{"formula": "monoclinic Ba1 F10 Te2", "sg": "C2/c, no. 15", "case": "(401̄) slab", "xc": "r2SCAN+rVV10", "surface formation energy [J/m^2]": 0.30}